First-principles data

Ta(CH3O) adsorbed on the Al-terminated Al3Ta(110) surface
functional: rev-vdW-DF2
smallest bond length between Ta of the adsorbate and Al of the surface: 2.67 Å
d(C–H) in the adsorbate: 1.10 Å
d(Ta–O) in the adsorbate: 1.86 Å
d(C–O) in the adsorbate: 1.41 Å

ferroelectric LiTaO3 (space group R3c), Ru on Ta's site
functional: DD-RSH-CAM
remark: less sure for a partly filled d or f shell; a charge may not be stable
(+1/+2) CTL above the VBM: 1.85 eV
(+1/+2) CTL below the CBM: 4.77 eV
(0/+1) CTL above the VBM: 1.94 eV
(0/+1) CTL below the CBM: 4.68 eV

cubic AlP, W_Al defect, charge state +1, 2 unpaired electrons, free-carrier scattering neglected, defect concentration 1 × 10²⁰ cm⁻³, T = 300 K, RTA
functional: HSE06 (partly with r2SCAN force constants) + T-matrix and Boltzmann transport
remark: the same calculation in r2SCAN missed its lab check on dopants that give free carriers; the defect's scattering is probably a little low; leaves out scattering by the defect's spin or reorientation
frequency below which phonons carry 50% of the heat: 4.0 THz
phonon MFP at 50% thermal conductivity accumulation: 61 nm

SiMe3Cl adsorbed on a free monolayer of WS2, molecular adsorption, coverage 0.72 nm⁻²
functional: RPBE-D3//r2SCAN+rVV10
remark: not checked against measurements
electronic adsorption energy ΔE_ads, exothermic negative: -0.45 eV

B1 MgO, P_O defect, charge-neutral paramagnetic centers with 1 unpaired electron, N_def = 1×10^20 cm^-3
functional: HSE06 (partly with r2SCAN force constants) + T-matrix and Boltzmann transport
remark: the same calculation in r2SCAN missed its lab check; leaves out scattering by the defect's spin or reorientation; the change in the bonds probably reaches beyond the atoms calculated
decrease in the lattice contribution to the thermal conductivity at 300 K: 37 %
increase in inverse thermal conductivity at 300 K: 11 m K/kW

gaseous WOI
functional: ωB97M-V//PBE0-D3(BJ)
energy of the broken-symmetry doublet relative to the quartet: 48.2 kJ/mol

reaction AlCl3(NH3)(g) + e⁻ → AlCl3⁺(g) + NH3(g) + 2e⁻
functional: B2GP-PLYP-D3(BJ)//ωB97X-D3(BJ)
remark: not checked against measurements
thermochemical threshold at 0 K: 12.97 eV

In-Zn-O in the amorphous phase (In:Zn at. ratio 2:1), Zn atom (neighbours O at 1.91, 1.92 and 2.02 Å; H at 1.74 Å; nearest metal In at 3.12 Å; 1.74 Å from the defect) at an O vacancy holding one H (charge -1; as H on metal; the missing O was bonded to 3 In and 1 Zn; nearest metals Zn at 1.8 Å, In at 1.8 Å, In at 2.2 Å, Zn at 2.9 Å and In at 3.2 Å)
functional: HSE06 on r2SCAN geometries
remark: such values missed their lab check; a learned potential made the glass; it may ionize in a larger cell; metals trap two of the electrons, and in HSE06 such forms are almost never as stable as charge +1
⁶⁷Zn C_Q: -20.3 MHz
electric-field-gradient (EFG) asymmetry η: 0.68